Calculated properties

| compound | symmetry | functional | remark | ΔH<sub>f</sub> [eV/atom] |
|---|---|---|---|---|
| PdBa | Pnma | AM05 | doubtful: it includes the strain energy of another functional's geometry | -0.45 |
| Fe<sub>2</sub>RuSr<sub>3</sub>Se<sub>9</sub> | P-3m1 | DFT (PBEsol) | doubtful | -0.66 |
| B<sub>7</sub>NP<sub>6</sub> | I-4m2 | DFT (PBEsol) | - | -0.37 |
| Ta3Ni | Pm-3n | PET-OMat-S (machine-learned potential) | - | -0.07 |
| C<sub>2</sub>HgN<sub>2</sub>Te<sub>2</sub> | Cmce | DFT-LDA | doubtful: it includes the strain energy of another functional's geometry | 0.67 |
| Pd<sub>2</sub>YCaAs<sub>2</sub> | P-3m1 | vdW-DF3-opt2 | doubtful: it includes the strain energy of another functional's geometry | -1.08 |
| Co<sub>13</sub>Pd<sub>2</sub> | P-1 | HSE06 hybrid DFT | doubtful: it includes the strain energy of another functional's geometry | -0.15 |
| CdPdPtGe2 | I-4m2 | r2SCAN meta-GGA | - | -0.22 |